First-principles data

transition-state theory on ωB97M-V//r²SCAN+rVV10 run on a-Al2O3 (7.2 OH/nm²), tetrakis(tert-butoxo)hafnium adsorbed, 2.22 nm² surface unit cell (remark: not checked against measurements; includes a surface proton's move; one patch of a glass that a learned potential made; the slab has a lower form) finished: Arrhenius E_des for intact molecular desorption at 250 °C = 2.29 eV, log10 of the molecular desorption rate constant in s⁻¹ at 150 °C = -2.3, log10 of the molecular desorption rate constant in s⁻¹ at 250 °C = 2.9, log10 of the molecular desorption rate constant in s⁻¹ at 350 °C = 6.4, log10 of the molecular desorption rate constant in s⁻¹ at 450 °C = 8.9
transition-state theory on r²SCAN+rVV10 run on bare Co(0001), Mo(C6H6)2 adsorbed, 0.84 nm² cell (remark: a structure isn't fully relaxed; crowded by its periodic images; the adsorbed molecule has a nearly broken bond) finished: Arrhenius E_des for intact molecular desorption at 250 °C = 2.10 eV, log10 of the frequency factor for molecular desorption in s⁻¹ at 250 °C = 16.9, log10 of the molecular desorption rate constant in s⁻¹ at 150 °C = -8.2, log10 of the molecular desorption rate constant in s⁻¹ at 250 °C = -3.4, log10 of the molecular desorption rate constant in s⁻¹ at 350 °C = -0.1, log10 of the molecular desorption rate constant in s⁻¹ at 450 °C = 2.2
transition-state theory on optB88-vdW//r²SCAN+rVV10 run on a-SiO2 (4.1 OH/nm²), MoOCl4 adsorbed on a full inhibitor layer of butylphosphonic acid (bound by BuPO3H2 + OH* → PC4H10O3* + H2O; 3.4 per nm²), less one molecule per cell,, 1.45 nm² surface unit cell (remark: not checked against measurements; one patch of a glass that a learned potential made; the slab has a lower form; with estimated vibrations) finished: Arrhenius E_des for intact molecular desorption at 400 °C = 1.61 eV, log10 of the molecular desorption rate constant in s⁻¹ at 250 °C = 2.6, log10 of the molecular desorption rate constant in s⁻¹ at 400 °C = 6.0, log10 of the molecular desorption rate constant in s⁻¹ at 550 °C = 8.2
transition-state theory on ωB97M-V//r²SCAN+rVV10 run on amorphous HfO2 with 6.7 OH per nm², diethyl disulfide adsorbed, 1.19 nm² cell (remark: not checked against measurements; one patch of a glass that a learned potential made) finished: Arrhenius E_des for intact molecular desorption at 250 °C = 1.22 eV, log10 of the molecular desorption rate constant in s⁻¹ at 150 °C = 2.7, log10 of the molecular desorption rate constant in s⁻¹ at 250 °C = 5.5, log10 of the molecular desorption rate constant in s⁻¹ at 350 °C = 7.4, log10 of the molecular desorption rate constant in s⁻¹ at 450 °C = 8.7
transition-state theory on optB88-vdW//r²SCAN+rVV10 run on clean TiN(100) surface, (cyclopentadienyl)tris(dimethylamido)hafnium adsorbed, 1.16 nm² surface unit cell (remark: not checked against measurements; crowded by its periodic images) finished: Arrhenius E_des for intact molecular desorption at 250 °C = 1.83 eV, log10 of the molecular desorption rate constant in s⁻¹ at 150 °C = 1.4, log10 of the molecular desorption rate constant in s⁻¹ at 250 °C = 5.5, log10 of the molecular desorption rate constant in s⁻¹ at 350 °C = 8.4, log10 of the molecular desorption rate constant in s⁻¹ at 450 °C = 10.4
transition-state theory on optB88-vdW//r²SCAN+rVV10 run on bare Ru(0001), CF3COOH adsorbed, 1.01 nm² cell (remark: not checked against measurements) finished: Arrhenius E_des for intact molecular desorption at 250 °C = 1.07 eV, log10 of the molecular desorption rate constant in s⁻¹ at 150 °C = 5.5, log10 of the molecular desorption rate constant in s⁻¹ at 250 °C = 7.9, log10 of the molecular desorption rate constant in s⁻¹ at 350 °C = 9.6, log10 of the molecular desorption rate constant in s⁻¹ at 450 °C = 10.7
transition-state theory on r²SCAN+rVV10 run on Cu (111), bare, RuO4 adsorbed on a full inhibitor layer of benzenethiol (bound by PhSH → C6H5S* + ½ H2; 5.4 per nm²), less one molecule per cell,, 1.48 nm² surface unit cell (remark: not checked against measurements; it binds more strongly between the inhibitors; the adsorbed precursor is ionized, so this holds only at about one per cell; with estimated vibrations) finished: Arrhenius E_des for intact molecular desorption at 250 °C = 0.79 eV, log10 of the frequency factor for molecular desorption in s⁻¹ at 250 °C = 15.4, log10 of the molecular desorption rate constant in s⁻¹ at 150 °C = 6.0, log10 of the molecular desorption rate constant in s⁻¹ at 250 °C = 7.8, log10 of the molecular desorption rate constant in s⁻¹ at 350 °C = 9.0
transition-state theory on ωB97M-V//r²SCAN+rVV10 run on hydroxylated m-ZrO2(-111) surface (4.5 bridging OH/nm²), MoO2Cl2 adsorbed on a full inhibitor layer of butanal (bound by butanal + H* → C4H9O*; 3.0 per nm²), 1.33 nm² surface unit cell (remark: not checked against measurements; it binds more strongly between the inhibitors; rates may be too high at low temperature; with estimated vibrations) finished: Arrhenius E_des for intact molecular desorption at 400 °C = 1.41 eV, log10 of the molecular desorption rate constant in s⁻¹ at 250 °C = 5.0, log10 of the molecular desorption rate constant in s⁻¹ at 400 °C = 8.0, log10 of the molecular desorption rate constant in s⁻¹ at 550 °C = 9.9